Simulation summary

We ran r2SCAN + Landauer transport on the Zn-doped Σ7 (321)[-111] symmetric tilt grain boundary of fcc Rh (sitting substitutionally on Rh positions, solute excess counted as 1.23 solute atoms per nm²) (remark: this method missed its lab check on pure metals' clean boundaries; may not be converged) and found that its Δγ_GB (specific resistance change from the clean GB) is -0.010 fΩ m², its RA is 0.494 fΩ m², its average electron reflection coefficient is 53.3 % and its areal Landauer conductance is 1.079 ×10¹⁵ S/m².

We ran r2SCAN + Landauer transport on Sc at the Σ3 (112)[1-10] symmetric tilt grain boundary (coherent twin) in bcc Mo (sitting substitutionally on Mo positions, solute excess counted as 8.22 solute atoms per nm²) (remark: this method missed its lab check on pure metals' clean boundaries; the solute hardly binds there; the solute's site lies off the boundary plane; the solute changed the boundary's structure; may not be converged) and found that its Δγ_GB (specific resistance change from the clean GB) is 0.425 fΩ m², its RA is 1.09 fΩ m², its average electron reflection coefficient is 56.5 % and its areal Landauer conductance is 0.5211 ×10¹⁵ S/m².

When Zn at the (20-21)[1-210] symmetric tilt grain boundary in hcp Ru (substituting for Ru, 1.39 solute atoms per nm²) is calculated with LAK + Landauer transport (remark: the same calculation in r2SCAN missed its lab check on pure metals' clean boundaries; may not be converged), the Δγ_GB (specific resistance change from the clean GB) is 0.086 fΩ m², the RA is 0.553 fΩ m², the average electron reflection coefficient is 45.4 % and the areal Landauer conductance is 0.8219 ×10¹⁵ S/m².